DFT results

| formula | case | theory | remark | result |
|---|---|---|---|---|
| Si0.5Ge0.5(100), with OH on each dimer's Si and H on its Ge, on alternate sides of the row | reaction Ge-H* + Ru(EtCp)2 → Ge-Ru(EtCp)* + EtCpH (Ru(EtCp)2 = bis(ethylcyclopentadienyl)ruthenium), 1.22 nm² cell | HSE06-D3(BJ)//r2SCAN+rVV10 | r2SCAN+rVV10 missed its lab check on barriers; a lower path may exist; crowded by its periodic images; one random arrangement of the alloy | Ea from the adsorbed state 2.19 eV; transition-state energy relative to the separated reactants 1.12 eV |
| dried amorphous SiO2, with strained, exposed Si and 1.4 free OH per nm² | reaction RuCp2 → Ru(C5H5)* + C5H5* (opening one of the surface's Si-O bonds; RuCp2 = bis(cyclopentadienyl)ruthenium), 1.45 nm² cell, gas at 10 Pa | transition-state theory on HSE06-D3(BJ)//r2SCAN+rVV10 | r2SCAN+rVV10 missed its lab check on sticking probabilities; an unconfirmed saddle; one patch of a glass that a learned potential made; the product can fall back, so it assumes a further step that takes 1 s; the slab has a lower form; with estimated vibrations | log10 of the net turnover frequency in s⁻¹ at 150 °C, neglecting competing reactions -11.3; log10 of the net turnover frequency in s⁻¹ at 250 °C, neglecting competing reactions -11.4; log10 of the net turnover frequency in s⁻¹ at 350 °C, neglecting competing reactions -11.4; log10 of the net turnover frequency in s⁻¹ at 450 °C, neglecting competing reactions -11.5 |
| bare amorphous Al2O3 surface | reaction HfCl4 → HfCl3* + Cl* at a full inhibitor layer of aniline (bound by aniline → C6H6N* + H*; 2.7 per nm²), less one molecule per cell,, 1.11 nm² supercell | r2SCAN+rVV10 | not checked against measurements; one patch of a glass that a learned potential made | transition-state energy relative to the separated reactants -0.83 eV; Ea from the adsorbed state 0.98 eV; transition-state destabilization by the inhibitor (positive if raised), inhibited minus uninhibited surface at their respective best sites 1.79 eV; energy of the adsorbed products relative to the separated reactants -1.79 eV |
| amorphous HfO2 with 6.7 OH per 100 Å² of surface | tris(methylcyclopentadienyl)yttrium adsorbed on a full inhibitor layer of (dimethylamino)trimethylsilane (bound by SiMe3(NMe2) + H* → SiC3H9* + C2H7N; 2.5 per nm²), less one molecule per cell,, 1.19 nm² supercell | r2SCAN+rVV10 | not checked against measurements; one patch of a glass that a learned potential made | energy of molecular adsorption, with negative values meaning bound -1.09 eV |